DFT results

Compound & measured & Functional & Remark & Result \\
\hline
interface of AlAsSb (Sb content 87.5%) with InAsSb (Sb content 43.75%) on GaSb(001) & - & HSE06+SOC & a layer has next to no gap & conduction band discontinuity ΔE$_{c}$ (positive if higher in InAs$_{0.5625}$Sb$_{0.4375}$) -1.16 eV; valence band discontinuity ΔE$_{v}$ (positive if higher in AlAs$_{0.125}$Sb$_{0.875}$) -0.314 eV; theoretical bandgap of AlAs$_{0.125}$Sb$_{0.875}$ 1.51 eV; theoretical bandgap of InAs$_{0.5625}$Sb$_{0.4375}$ 0.0393 eV \\
Ge/Si0.0625Ge0.9375 on Ge(001) & - & HSE06+SOC & - & conduction band discontinuity ΔE$_{c}$ (positive if higher in Si$_{0.0625}$Ge$_{0.9375}$) 0.00290 eV; valence band discontinuity ΔE$_{v}$ (positive if higher in Ge) 0.0418 eV; theoretical bandgap of Ge 0.716 eV; theoretical bandgap of Si$_{0.0625}$Ge$_{0.9375}$ 0.760 eV \\
interface of InAs with InGaSb (In content 18.75%) on InAs(001) & - & HSE06+SOC & - & conduction band discontinuity ΔE$_{c}$ (positive if higher in In$_{0.1875}$Ga$_{0.8125}$Sb) 0.811 eV; valence band discontinuity ΔE$_{v}$ (positive if higher in InAs) -0.672 eV; theoretical bandgap of InAs 0.300 eV; theoretical bandgap of In$_{0.1875}$Ga$_{0.8125}$Sb 0.439 eV \\
interface of SiGe (Ge content 28.125%) with SiGe (Ge content 84.375%) on Ge(001) & - & HSE06+SOC & - & conduction band discontinuity ΔE$_{c}$ (positive if higher in Si$_{0.15625}$Ge$_{0.84375}$) 0.575 eV; valence band discontinuity ΔE$_{v}$ (positive if higher in Si$_{0.71875}$Ge$_{0.28125}$) -0.287 eV; theoretical bandgap of Si$_{0.71875}$Ge$_{0.28125}$ 0.556 eV; theoretical bandgap of Si$_{0.15625}$Ge$_{0.84375}$ 0.844 eV \\
PbSnO3/SrZr0.75Ti0.25O3 on PbSnO3(001) & - & a dielectric-dependent hybrid+SOC & this method failed a lab check: barrier for electrons & conduction band discontinuity ΔE$_{c}$ (positive if higher in SrZr$_{0.75}$Ti$_{0.25}$O$_{3}$) 0.851 eV \\
interface of SiGe (Ge content 18.75%) with Si on Si(001) & - & HSE06+SOC & - & conduction band discontinuity ΔE$_{c}$ (positive if higher in Si) -0.0546 eV; valence band discontinuity ΔE$_{v}$ (positive if higher in Si$_{0.8125}$Ge$_{0.1875}$) 0.196 eV; theoretical bandgap of Si$_{0.8125}$Ge$_{0.1875}$ 0.982 eV; theoretical bandgap of Si 1.12 eV \\
β-Al0.5In0.25Ga1.25O3/β-Ga2O3 on β-Ga2O3(001) & - & a dielectric-dependent hybrid+SOC & - & conduction band discontinuity ΔE$_{c}$ (positive if higher in β-Ga$_{2}$O$_{3}$) -0.185 eV; theoretical bandgap of β-Al$_{0.5}$In$_{0.25}$Ga$_{1.25}$O$_{3}$ 5.16 eV; theoretical bandgap of β-Ga$_{2}$O$_{3}$ 5.04 eV \\
interface of InGaAs (In content 62.5%) with InAlAs (In content 62.5%) on In$_{0.5}$Al$_{0.5}$As(001) & - & HSE06+SOC & - & conduction band discontinuity ΔE$_{c}$ (positive if higher in In$_{0.625}$Al$_{0.375}$As) 0.427 eV; valence band discontinuity ΔE$_{v}$ (positive if higher in In$_{0.625}$Ga$_{0.375}$As) 0.185 eV; theoretical bandgap of In$_{0.625}$Ga$_{0.375}$As 0.540 eV; theoretical bandgap of In$_{0.625}$Al$_{0.375}$As 1.15 eV \\
interface of GaAs with In$_{0.4375}$Ga$_{0.5625}$As$_{0.0625}$P$_{0.9375}$ on GaAs(001) & - & HSE06+SOC & - & conduction band discontinuity ΔE$_{c}$ (positive if higher in In$_{0.4375}$Ga$_{0.5625}$As$_{0.0625}$P$_{0.9375}$) 0.162 eV; valence band discontinuity ΔE$_{v}$ (positive if higher in GaAs) 0.416 eV; theoretical bandgap of GaAs 1.30 eV; theoretical bandgap of In$_{0.4375}$Ga$_{0.5625}$As$_{0.0625}$P$_{0.9375}$ 1.88 eV \\
interface of In$_{0.0625}$Al$_{0.1875}$Ga$_{0.75}$P with Al$_{0.125}$Ga$_{0.875}$P$_{0.75}$Sb$_{0.25}$ on GaAs(001) & - & HSE06+SOC & - & conduction band discontinuity ΔE$_{c}$ (positive if higher in Al$_{0.125}$Ga$_{0.875}$P$_{0.75}$Sb$_{0.25}$) 0.188 eV; valence band discontinuity ΔE$_{v}$ (positive if higher in In$_{0.0625}$Al$_{0.1875}$Ga$_{0.75}$P) -0.444 eV; theoretical bandgap of In$_{0.0625}$Al$_{0.1875}$Ga$_{0.75}$P 1.75 eV; theoretical bandgap of Al$_{0.125}$Ga$_{0.875}$P$_{0.75}$Sb$_{0.25}$ 1.50 eV \\
interface of ZnO with MgZnO (Mg content 31.25%) on GaN(0001) & - & HSE06+SOC & - & conduction band discontinuity ΔE$_{c}$ (positive if higher in Mg$_{0.3125}$Zn$_{0.6875}$O) 0.417 eV; theoretical bandgap of ZnO 2.46 eV; theoretical bandgap of Mg$_{0.3125}$Zn$_{0.6875}$O 3.14 eV \\
interface of Al$_{0.875}$Ga$_{0.125}$P$_{0.6875}$Sb$_{0.3125}$ with AlPSb (Sb content 6.25%) on AlAs$_{0.4375}$P$_{0.5625}$(001) & - & HSE06+SOC & - & conduction band discontinuity ΔE$_{c}$ (positive if higher in AlP$_{0.9375}$Sb$_{0.0625}$) -0.158 eV; valence band discontinuity ΔE$_{v}$ (positive if higher in Al$_{0.875}$Ga$_{0.125}$P$_{0.6875}$Sb$_{0.3125}$) 0.774 eV; theoretical bandgap of Al$_{0.875}$Ga$_{0.125}$P$_{0.6875}$Sb$_{0.3125}$ 1.21 eV; theoretical bandgap of AlP$_{0.9375}$Sb$_{0.0625}$ 1.83 eV \\
interface of Ge with SiSn (Sn content 12.5%) on Si(001) & - & HSE06+SOC & - & conduction band discontinuity ΔE$_{c}$ (positive if higher in Si$_{0.875}$Sn$_{0.125}$) -0.422 eV; valence band discontinuity ΔE$_{v}$ (positive if higher in Ge) 0.567 eV; theoretical bandgap of Ge 0.455 eV; theoretical bandgap of Si$_{0.875}$Sn$_{0.125}$ 0.600 eV \\
interface of PbTiO$_{3}$ with KNbO$_{3}$ on K$_{0.5}$Na$_{0.5}$TaO$_{3}$(001) & - & a dielectric-dependent hybrid+SOC & this method failed a lab check: barrier for electrons & conduction band discontinuity ΔE$_{c}$ (positive if higher in KNbO$_{3}$) -0.531 eV \\
Ba0.5Pb0.5HfO3/LaScO3 on BaSnO3(001) & - & a dielectric-dependent hybrid+SOC & this method failed a lab check: barrier for electrons & conduction band discontinuity ΔE$_{c}$ (positive if higher in LaScO$_{3}$) 1.15 eV \\
interface of SiSn (Sn content 9.375%) with Si$_{0.59375}$Ge$_{0.34375}$Sn$_{0.0625}$ on Si$_{0.90625}$Sn$_{0.09375}$(110) & - & HSE06+SOC & - & conduction band discontinuity ΔE$_{c}$ (positive if higher in Si$_{0.59375}$Ge$_{0.34375}$Sn$_{0.0625}$) 0.132 eV; valence band discontinuity ΔE$_{v}$ (positive if higher in Si$_{0.90625}$Sn$_{0.09375}$) -0.165 eV; theoretical bandgap of Si$_{0.59375}$Ge$_{0.34375}$Sn$_{0.0625}$ 0.828 eV \\
interface of In$_{0.6875}$Al$_{0.0625}$Ga$_{0.25}$Sb with InGaSb (In content 93.75%) on In$_{0.9375}$Al$_{0.0625}$Sb(001) & - & HSE06+SOC & a layer has next to no gap & conduction band discontinuity ΔE$_{c}$ (positive if higher in In$_{0.9375}$Ga$_{0.0625}$Sb) -0.0141 eV; valence band discontinuity ΔE$_{v}$ (positive if higher in In$_{0.6875}$Al$_{0.0625}$Ga$_{0.25}$Sb) 0.0518 eV; theoretical bandgap of In$_{0.6875}$Al$_{0.0625}$Ga$_{0.25}$Sb 0.0208 eV; theoretical bandgap of In$_{0.9375}$Ga$_{0.0625}$Sb 0.0584 eV \\
In0.4375Al0.25Ga0.3125As0.875P0.125/In0.125Al0.125Ga0.75P on GaAs(001) & - & HSE06+SOC & - & conduction band discontinuity ΔE$_{c}$ (positive if higher in In$_{0.125}$Al$_{0.125}$Ga$_{0.75}$P) 0.165 eV; valence band discontinuity ΔE$_{v}$ (positive if higher in In$_{0.4375}$Al$_{0.25}$Ga$_{0.3125}$As$_{0.875}$P$_{0.125}$) 0.335 eV; theoretical bandgap of In$_{0.4375}$Al$_{0.25}$Ga$_{0.3125}$As$_{0.875}$P$_{0.125}$ 1.30 eV; theoretical bandgap of In$_{0.125}$Al$_{0.125}$Ga$_{0.75}$P 1.80 eV \\
interface of GaSb with In$_{0.8125}$Ga$_{0.1875}$As$_{0.375}$Sb$_{0.625}$ on GaSb(001) & - & HSE06+SOC & a layer has next to no gap & conduction band discontinuity ΔE$_{c}$ (positive if higher in In$_{0.8125}$Ga$_{0.1875}$As$_{0.375}$Sb$_{0.625}$) -0.575 eV; valence band discontinuity ΔE$_{v}$ (positive if higher in GaSb) 0.0211 eV; theoretical bandgap of GaSb 0.589 eV; theoretical bandgap of In$_{0.8125}$Ga$_{0.1875}$As$_{0.375}$Sb$_{0.625}$ 0.0352 eV \\
interface of In$_{0.5625}$Al$_{0.4375}$As$_{0.875}$Sb$_{0.125}$ with InGaAs (In content 50%) on InP(001) & - & HSE06+SOC & - & conduction band discontinuity ΔE$_{c}$ (positive if higher in In$_{0.5}$Ga$_{0.5}$As) -0.386 eV; valence band discontinuity ΔE$_{v}$ (positive if higher in In$_{0.5625}$Al$_{0.4375}$As$_{0.875}$Sb$_{0.125}$) -0.00159 eV; theoretical bandgap of In$_{0.5625}$Al$_{0.4375}$As$_{0.875}$Sb$_{0.125}$ 1.04 eV; theoretical bandgap of In$_{0.5}$Ga$_{0.5}$As 0.652 eV \\
interface of PbZrO$_{3}$ with SrZrO$_{3}$ on LaInO$_{3}$(001) & - & a dielectric-dependent hybrid+SOC & this method failed a lab check: barrier for electrons & conduction band discontinuity ΔE$_{c}$ (positive if higher in SrZrO$_{3}$) 1.08 eV \\
interface of InP with GaAs on In$_{0.0625}$Ga$_{0.9375}$As(001) & the interface of InP with GaAs: conduction band offset 0.43 eV (in size) & HSE06+SOC & - & conduction band discontinuity ΔE$_{c}$ (positive if higher in GaAs) 0.120 eV; valence band discontinuity ΔE$_{v}$ (positive if higher in InP) -0.305 eV; theoretical bandgap of InP 1.42 eV; theoretical bandgap of GaAs 1.24 eV \\
interface of ZnO with Mg$_{0.375}$Cd$_{0.0625}$Zn$_{0.5625}$O on ZnO(0001) & - & HSE06+SOC & - & conduction band discontinuity ΔE$_{c}$ (positive if higher in Mg$_{0.375}$Cd$_{0.0625}$Zn$_{0.5625}$O) 0.307 eV; theoretical bandgap of ZnO 2.47 eV; theoretical bandgap of Mg$_{0.375}$Cd$_{0.0625}$Zn$_{0.5625}$O 3.10 eV \\
interface of InGaSb (In content 31.25%) with In$_{0.1875}$Al$_{0.125}$Ga$_{0.6875}$Sb on In$_{0.25}$Al$_{0.75}$Sb(001) & - & HSE06+SOC & - & conduction band discontinuity ΔE$_{c}$ (positive if higher in In$_{0.1875}$Al$_{0.125}$Ga$_{0.6875}$Sb) 0.143 eV; valence band discontinuity ΔE$_{v}$ (positive if higher in In$_{0.3125}$Ga$_{0.6875}$Sb) 0.0372 eV; theoretical bandgap of In$_{0.3125}$Ga$_{0.6875}$Sb 0.255 eV; theoretical bandgap of In$_{0.1875}$Al$_{0.125}$Ga$_{0.6875}$Sb 0.436 eV \\